Calculations on clinocervantite (antimony(III,V) oxide) with r²SCAN yield a minimum distance between any two atoms of 1.971 Å.

With PBEsol, we obtain for ZrSnO4 (Pmma) a formation energy per atom of -2.40 eV per atom.